* β-Si3N4(0001) (NH2: 6.0/nm², NH: 6.0/nm²), reaction N-SiH2I* + H → N-SiH2* + HI (ligand's removal by a hydrogen atom; following N-H* + SiH2I2 → N-SiH2I* + HI; the grafted Si is bonded to one NH of the surface), computational cell spanning 1.50 nm^2: r²SCAN+rVV10 (remark: the saddle may be that of another motion; charges from the smooth valence density) Bader charge QB (reacting Si, TS) 2.04 e, Bader charge QB (reacting I, TS) 0.04 e, Bader charge QB (reacting H, TS) -0.07 e
* amorphous SiO2 with a surface OH concentration of 4.1 × 10¹⁴ cm⁻², etch step (*O)3Si(OH) + SF4(g) → (*O)3SiF + SF3(OH)(g) (SF4 replacing OH), at one SiO₄ unit with initial-state Si–O distances of 1.59, 1.61, 1.64 and 1.65 Å, lateral cell area 1.45 nm²: r²SCAN+rVV10 (remark: one patch of a glass that a learned potential made; one site of one small amorphous model; the surface is metastable, as it has a lower form) TS Bader partial charge on the reacting Si atom 3.34 e, TS Bader partial charge on the reacting O atom -1.32 e, TS Bader partial charge on the reacting S atom 2.68 e, TS Bader partial charge on the reacting F atom -0.80 e